formula; case; functional; remark; result
reaction Ni(iPr-amd)2* → Ni(iPr-amd)* + iPr-amd* on Al/Ni-terminated NiAl(110) precovered with 1.8 CH3CH(CH2)CH3 per nm²; 1.64 nm² cell, iPr-amd: N,N'-diisopropylacetamidinate; RPBE//rev-vdW-DF2; "the barrier may be far too high, as the path may not begin at the reactant's lowest pose; the surface itself rearranges; the layer rearranges into a higher form than its reference, and a lower one may exist; the reactant is unbound in this method, so this means little"; activation barrier relative to the adsorbed reactant 1.31 eV
H-covered Si(001)-2×1; reaction CH3(g) + H* → CH4(g) (abstraction by a radical) at a surface Si atom, 2.36 nm² cell; HSE06-D3(BJ)//r2SCAN+rVV10; not checked against measurements; "initial-state adsorption energy ΔE_ads (negative if energetically favourable) -0.16 eV; ΔE_rxn (separated reactants → separated products) -1.30 eV; reaction energy ΔE from non-interacting reactants to adsorbed products, desorption not included -1.47 eV; ΔE_des (gaseous product) 0.17 eV"
GaN; Sn(Ga)-Li(Ga) associate, lowest formation energy configuration for each q; HSE; "the spin is unsure; not checked against measurements"; "Fermi level above EV at which the stable charge state changes between +1 and 0, for a hydrostatic volume change of -1.5% 0.278 eV; Fermi level above EV at which the stable charge state changes between +1 and 0, for a hydrostatic volume change of +1.5% 0.329 eV; ε(+1/0) − E_VBM at -2% biaxial (001) strain 0.219 eV; ε(+1/0) − E_VBM at +2% biaxial (001) strain 0.265 eV; (+1/0) charge transition level above the VBM at -1% strain under uniaxial stress along [100], most favorable defect orientation 0.248 eV; (+1/0) charge transition level above the VBM at +1% strain under uniaxial stress along [100], most favorable defect orientation 0.273 eV"
amorphous Si₃₀B₈O₇₂ (borosilicate glass, 4 B : 15 Si); one NH3 molecule, at one cell's bottleneck, in a ring of 7 Si and 7 O atoms, centred 1.85 Å from the nearest atom of the undisturbed glass, closest contact H to O 2.01 Å; r2SCAN+rVV10; "not checked against measurements; the glass is a bond-switching model; a lower path may be missing"; "gas permeation barrier, taken as the maximum insertion energy along the easiest path through the glass with respect to the free gas 0.54 eV; migration barrier from the lowest-energy site to the highest saddle point on the most favorable path through the glass 1.59 eV; ΔZPE (permeation barrier) 0.13 eV"